Calculated properties

Task: estimate the DFT-HSE06 result for interstitial Mn inside the layer in free-standing monolayer 2H-WSe2 (remark: the same atoms are lower as another defect; may be a broken-symmetry spin state; such sites, shapes and spins missed their lab check).
Answer: net magnetic moment from spin at q = -1 2 μB

Task: estimate the DFT-r2SCAN result for shear displacement of 1/2[1-11] across the (110) slip plane in molybdenum disilicide (space group I4/mmm) (glide-plane interlayer distance 2.20 Å, compressed 3% perpendicular to the slip plane, enthalpy at that constant normal stress).
Answer: length of the slip vector, b 4.518 Å

Task: estimate the r2SCAN+rVV10 result for tetragonal (P42/nmc) ZrO2 with Ge on 6.25% of the cation sites (clamped to the polar phase's (111) plane at +2% biaxial strain, in its own lowest orientation, one quasi-random Zr30Ge2O64 cell) (remark: the tetragonal cell is distorted, and is tetragonal only on average).
Answer: calculated density 5.934 g/cm^3 and effective polar phonon frequency 241 cm^-1

Task: estimate the ωB97M-V//ωB97X-D3(BJ) result for the gas-phase dissociation AlCl2(dmae)⁺ → AlCl(dmae) + Cl⁺ (dmae: 2-dimethylaminoethoxo) (remark: not checked against measurements).
Answer: dissociation energy D_0 9.21 eV